DFT results

With rev-vdW-DF2, we obtain for the Ir(111) surface reaction step IrCl(CO)$_3$(s) + Si(CH$_3$)$_3$(s) → Ir(CO)$_3$(s) + SiCl(CH$_3$)$_3$(s), with (s) denoting an adsorbed surface species a r(Ir···Cl) of the scissile bond in the transition structure of 3.42 Å, a Cl-Si bond length in the transition state (forming bond) of 2.56 Å, an absolute value of the transition-state imaginary frequency, frozen slab of 144 cm⁻¹, a transition-state net Bader charge of the adsorbate of -0.19 e and a change in forward activation energy on including zero-point energy of -0.01 eV.